Computed values

Pm-3m PrHg(100) on Fm-3m NiO(100) by r2SCAN+rVV10 -> closest atomic contact across the interface 2.34 Å, interface dipole -0.60 eV
AlP(001)/Au interface by r²SCAN -> interface energy E_int 0.51 J m⁻²
cubic ZrO2(110) (distorted by relaxation) on IrO2(100) by r2SCAN+rVV10 (remark: this method missed its lab check) -> zero-frequency relative permittivity of the film's bulk crystal in the out-of-plane direction 37.8, bulk ε_∞,zz of the film material (z along the film normal) 5.33
GaN(000-1)/Pt3Zn interface by r²SCAN -> interface energy E_int 0.85 J m⁻²
amorphous Nd0.5Zr0.5O1.5N0.17 on top of GaN by r2SCAN with hybrid band edges (remark: a learned potential made the glass; 4f levels left out) -> VBO (GaN − Nd0.5Zr0.5O1.5N0.17) 0.153 eV
GaN(000-1)/ZrPd3 interface by r2SCAN with HSE06 band edges (remark: this method failed its lab check) -> n-type barrier height 0.78 eV, p-type barrier height 2.37 eV
RuAl(110)–TiB(210) interface by r2SCAN+rVV10 -> interface spacing 1.75 Å
InAs1−xSbx (x = 0.9375)/CdxMg1−xTe (x = 0.9375), pseudomorphic on InSb(110) by HSE06 with spin–orbit coupling (remark: a layer has next to no gap) -> VBO (InAs0.0625Sb0.9375 − Cd0.9375Mg0.0625Te) 0.746 eV, calculated E_g(InAs0.0625Sb0.9375) -0.047 eV, calculated E_g(Cd0.9375Mg0.0625Te) 1.359 eV
hexagonal C(0001) on In2Si2O7(110) by r2SCAN+rVV10 -> closest atomic contact across the interface 2.94 Å, interface dipole -0.52 eV
AlN(000-1)/TiB2 interface by r²SCAN -> interface energy E_int 2.50 J m⁻²
InP(110)/ScNiGa2 interface by r2SCAN with HSE06 band edges (remark: this method failed its lab check) -> n-type barrier height 0.14 eV, p-type barrier height 1.19 eV
In substituting for Si at the Si(001)/SiO2 interface (graded model), 1.69×10¹⁴ per cm² by r²SCAN (remark: energies inside the insulator are largely the cost of charging the slab; a lone dopant may differ; an idealized interface; this method failed its lab check) -> energy with respect to the main interfacial site when replacing Si in the silicon interior 0.32 eV, energy at the substitutional site in the sixth Si atomic layer relative to the main interface site 0.31 eV, dopant energy on the Si lattice site in the third Si atomic layer from the interface, relative to the primary interface site 0.11 eV, energy difference ΔE for Si-site substitution in the first Si atomic layer, measured from the main interface site 0.68 eV, relative energy (Si site in the 2nd Si atomic layer vs. main interface site) 0.00 eV, site energy when replacing silicon in the interior of SiO2, with the main interface site taken as zero 5.92 eV
In0.4375Al0.25Ga0.3125P/Ge, pseudomorphic on GaAs(110) by HSE06 with spin–orbit coupling -> VBO (In0.4375Al0.25Ga0.3125P − Ge) -1.162 eV, calculated E_g(In0.4375Al0.25Ga0.3125P) 2.205 eV, calculated E_g(Ge) 0.711 eV
AlAs1−xSbx (x = 0.5625)/AlSb, pseudomorphic on InAs(001) by HSE06 with spin–orbit coupling -> CBO (AlSb − AlAs0.4375Sb0.5625) 0.283 eV, VBO (AlAs0.4375Sb0.5625 − AlSb) -0.200 eV, calculated E_g(AlAs0.4375Sb0.5625) 1.336 eV, calculated E_g(AlSb) 1.419 eV
Si(110)/CaSi interface, with Pt segregation by r²SCAN -> interface energy E_int 0.16 J m⁻²
amorphous Sr0.9Lu0.1O1.05 on top of 4H-SiC by r2SCAN with hybrid band edges (remark: a learned potential made the glass; this method failed a lab check: barrier for electrons) -> CBO (Sr0.9Lu0.1O1.05 − 4H-SiC) -0.625 eV